DFT results

formula & space group & method & remark & result \\
\hline
cubic TiNbF$_{6}$ & Fm$\bar{3}$m & TPSS & doubtful: it includes the strain energy of another functional's geometry & ΔH$_{f}$ -2.96 eV/atom \\
orthorhombic lithium tetraselenophosphate (Li$_{3}$PSe$_{4}$) & Pmn2$_{1}$ & HSE06 & - & atomic volume 23.2 Å³ per atom \\
monoclinic ZrTiNb$_{2}$N$_{2}$ & Pm & PBEsol & - & aggregate compressional wave velocity V$_{P}$ 7.263 km s⁻¹; isotropic aggregate V$_{S}$ 4.053 km s⁻¹; θ$_{D}$ from the mean sound velocity 565.3 K \\
As4Se3Te3 & Cm & PET-OMAD-S+D3(BJ) (machine-learned potential) & - & softest optical mode frequency at q = 0 (negative if unstable) 54.21 cm-1 \\